HSE06-D3(BJ)//r2SCAN+rVV10 predicts that the etch step (*O)3SiH + HF(g) + H2O(g) → (*O)2SiHF + *OH + H2O(g) (HF breaking the Si-O back bond, with H2O as the proton's relay) on α-cristobalite SiO₂(101) surface with 4.9 single silanols/nm² (1.63 nm² cell) has a calculated gap of the thin slab with its surface states (before the step) of 7.73 eV, a highest occupied level of the slab (before the step, relative to vacuum) of -9.00 eV, a lowest unoccupied level of the slab (before the step, relative to vacuum) of -1.27 eV, a calculated gap of the thin slab with its surface states (at the transition state) of 6.53 eV, a calculated gap of the thin slab with its surface states (after the step, with any gaseous product gone) of 7.49 eV and a highest occupied level of the slab (after the step, with any gaseous product gone, relative to vacuum) of -8.75 eV.

CCSD(T)//PBE0-D3(BJ) gives the gas-phase reaction In(dmap) + H2O → In(OH) + Hdmap (dmap: 1-dimethylamino-2-propoxo) (remark: not checked against measurements; the saddle lies below the separated products; the reactants first form a complex; the barrier from the reactants' complex may be much higher) an activation enthalpy at 298 K (one step, from separated reactants) of -35.3 kJ/mol.

transition-state theory on r2SCAN+rVV10 gives the reaction Si-CH3 + H2O → Si-OH + CH4 of one molecule with one Si-CH3 bond in Si₃₆N₂₂C₂₈H₅₄ model of a-SiCN:H at 39 at% H (at one 1.86 Å bond picked for a low transition state, with the attacked Si bonded to 3 N and 1 C, and the leaving C to 3 H and 1 Si at angles of 109°, 112° and 113° to the bond) (remark: not checked against measurements; the glass is a bond-switching model; no tunnelling or back reaction) a log10 of the prefactor in s⁻¹ (including the zero-point term, 25 °C) of 12.3, a log10 of the rate constant in s⁻¹ (once the molecule is beside the bond, 400 °C) of -2.6, a log10 of the rate per bond in s⁻¹ (in equilibrium with the gas at 1 bar, 400 °C) of -5.7, a log10 of the prefactor in s⁻¹ (including the zero-point term, 400 °C) of 11.1, a log10 of the rate constant in s⁻¹ (once the molecule is beside the bond, 900 °C) of 2.9 and a log10 of the rate per bond in s⁻¹ (in equilibrium with the gas at 1 bar, 900 °C) of -1.0.

optB88-vdW//rev-vdW-DF2 gives the reaction SiH3OH* → SiH3* + OH* on Si-terminated Mo3Si(110) (remark: not checked against measurements) a reaction energy (each species adsorbed separately) of 0.28 eV.

HSE06 on r2SCAN+rVV10 geometries predicts that a free-standing (001) slab of tetragonal (P42/nmc) HfO₂ with 6 cation layers (indexed on a 3.6 × 3.6 × 5.2 Å cell, with 1 × (3 O replaced by 2 N) on each face per 25 Å² cell) (remark: not checked against measurements) has an energy of the crystal that it was cut from relative to the bulk monoclinic (P21/c) phase of 154.7 meV per cation.

r2SCAN+rVV10 predicts that one H2O molecule in amorphous Ga₂O₃ network (at one cell's lowest site, centred 1.92 Å from the nearest atom of the undisturbed glass, closest contact H to O 1.38 Å, at rest) (remark: a learned potential made the glass; for the intact gas, which may also react with the glass) has a harmonic wavenumber of the guest with the glass held still (7th highest mode) of 540 cm-1, a harmonic wavenumber of the guest with the glass held still (8th highest mode) of 370 cm-1 and a harmonic wavenumber of the guest with the glass held still (9th highest mode) of 330 cm-1.

HSE06 on r2SCAN geometries gives vacancy-mediated migration of cobalt in hafnium nitride (HfN) (Fm3̄m) (on N's site, paired with a vacancy of N) (remark: not checked against measurements; a hybrid on so coarse a k-mesh is unreliable in a metal; activation energies built on it missed their lab check) a migration barrier (in all three dimensions) of 3.01 eV and a top of the highest hop in which the guest moves (above the lowest guest-vacancy pair) of 3.01 eV.

LAK on r2SCAN geometries predicts that an In atom (neighbours O at 2.12, 2.21, 2.22, 2.23, 2.29 and 2.31 Å; nearest metal Zn at 3.06 Å; 3.09 Å from the defect) at interstitial H (charge 0; as H on metal; nearest metals Zn at 1.7 Å, In at 2.0 Å, Zn at 2.8 Å, Zn at 2.9 Å and Zn at 3.0 Å) in amorphous In-Ga-Zn-O (In:Ga:Zn = 2:1:3) (remark: a learned potential made the glass; the structure isn't a minimum in HSE06; the isotropic part lacks core polarization; this form is never the stable one in HSE06) has an isotropic ¹¹⁵In hyperfine coupling of -41.5 MHz, a principal ¹¹⁵In hyperfine value (smallest in size) of -40.4 MHz, a principal ¹¹⁵In hyperfine value (middle in size) of -41.0 MHz and a principal ¹¹⁵In hyperfine value (largest in size) of -43.2 MHz.

DFT-PBEsol gives magnesium- and zirconium-codoped wurtzite AlN, with 16.7% and 16.7% of cation sites occupied, respectively ((0001) film at -2% biaxial strain, one quasi-random Al32Mg8Zr8N48 cell) (remark: not checked against measurements) a longitudinal sound speed along c at open circuit of 8.79 km/s.

DFT (r2SCAN) predicts that an O atom (bonded to 4 Zn; 3.04 Å from the defect) at interstitial H (charge +1; as a hydroxyl; nearest metals Zn at 2.4 Å, In at 2.7 Å, In at 2.9 Å, Zn at 2.9 Å and In at 2.9 Å) in amorphous form of InGaZnO₄ (remark: not checked against measurements; a learned potential made the glass; includes a lasting rearrangement of the glass; without the cell's charged background, about 0.2 eV higher per unit of positive charge; with the core hole its sign may differ) has an initial-state O 1s binding-energy shift (relative to its element's mean in the defect-free film) of -0.10 eV and an initial-state O 1s binding-energy shift (relative to the same atom without the defect) of -0.24 eV.

r2SCAN+rVV10 gives antipolar orthorhombic (Pbca) HfO2 with La on 6.25% of the cation sites, Ce on 3.12% of the cation sites and compensating vacancies on 1.56% of the O sites (stress-free, one quasi-random Hf29La2CeO63 cell) an effective coordination number of La of 6.6, a mean bond length of La of 2.388 Å, an effective coordination number of Hf of 6.7, a mean bond length of Hf of 2.133 Å, an effective coordination number of Ce of 6.7 and a mean bond length of Ce of 2.271 Å.

RPBE predicts that a vacancy on the silicon sublattice (V_Si) in palladium silicide (Pd₂Si) (P6̄2m) (remark: the same calculation in r2SCAN missed its lab check on diffusion in compounds; the crystal distorts easily, so it may depend on the cell) has a migration barrier (along c) of 0.01 eV and an activation energy of diffusion, formation plus migration (along c, stoichiometric crystal at 300 °C) of 1.32 eV.